formula & space group & method & result \\
\hline
LiCaSb & Pnma & r2SCAN & formation energy -1.11 eV per atom \\
ilmenite-type silver metaantimonate & - & DD-r2SCANH with spin-orbit coupling & excess of the least direct gap over the band gap by DD-r2SCANH 0.02 eV \\
Li5Rh2 & P4/mbm & r2SCAN+rVV10 & formation energy -0.07 eV per atom \\
RbICl & I4/mmm & r2SCAN, of the electrons alone, at long wavelengths & birefringence 0.625; refractive index 1.801 \\